Computed values

r2SCAN+rVV10 with independent particles and HSE06's gap, where absorption reaches 1 per μm gives KScO2 (R-3m) (remark: by direct transitions alone, 0.53 eV above the indirect gap) a threshold energy hν for an absorption coefficient of 1 per micron of 5.90 eV.
DFT-r2SCAN gives Ba9HfSn8O27 (#148) an electron density-of-states effective mass of 0.25 m₀, a smallest principal value of the conduction-band effective mass tensor of 0.25 m₀, an electron effective mass in the heaviest direction of 0.25 m₀, a CB to CB+1 separation ΔE at the CBM k-point of 3.32 eV, a DOS effective mass md* for holes of 6.54 m₀ and a hole effective mass in the lightest direction of 2.03 m₀.